formula	symmetry	system	theory	remark	result
Sn3S5Se	-	Bi substituting for S (site 2 of 2) in a sheet, 1 in 20	r²SCAN+D3(BJ)	doubtful: it includes the strain energy of another functional's geometry	energy of substitution 2.60 eV
orthorhombic NSc₃Zn	Imma	v_{Sc}⁰ defect (13-fold site), supercell of 30 atoms	HSE06	-	calculated electronic gap between occupied and empty levels 0.000 eV